With GGA-PBE, we obtain for a two-dimensional crystal of Hf2Se6Ta (under an in-plane biaxial strain of +0.8%) a work function φ of 4.92 eV.
Calculations on a two-dimensional crystal of HY with LDA yield a work function φ of 4.24 eV.
Calculations on a two-dimensional crystal of Br2Ca2CuO2 with GGA-PBE yield a work function φ of 5.68 eV.
Calculations on a two-dimensional crystal of Se2V (+0.5% uniaxial strain along the shortest lattice vector) with GGA-PBEsol (remark: not the ground state) yield a work function φ of 5.04 eV.
Calculations on a two-dimensional crystal of ordered Hf0.5Ti0.5SSe (under an in-plane biaxial strain of +1%) with GGA-PBEsol yield a work function φ of 5.53 eV.
Calculations on a sheet of HfSnS2Se2 with r²SCAN yield a work function φ of 6.08 eV.
With GGA-PBEsol, we obtain for a two-dimensional crystal of S2Se2SnZr (remark: doubtful) a work function φ of 6.25 eV.
Calculations on a sheet of SnCuO2 with GGA-PBE yield a work function φ of 5.15 eV.